DFT results

| crystal | system | method | remark | Zn 1s BE shift (initial state only) vs. mean Zn BE of the defect-free film [eV] | Zn 1s binding energy shift in the initial-state approximation, relative to the same atom without the defect [eV] |
|---|---|---|---|---|---|
| amorphous InGaZnO4 | Zn atom (neighbours O at 2.02 and 2.09 Å; H at 1.63 and 1.70 Å; nearest metal Ga at 3.08 Å; 1.54 Å from the defect) at an O vacancy holding two H (charge 0; as two H on metals; the missing O was bonded to 1 Ga and 2 Zn; nearest metals Zn at 1.5 Å, Zn at 2.7 Å, Zn at 2.8 Å, Zn at 3.5 Å and Ga at 3.5 Å) | r2SCAN | not checked against measurements; a learned potential made the glass; the structure isn't a minimum in HSE06; includes a lasting rearrangement of the glass; with the core hole its sign may differ | 0.97 | 0.86 |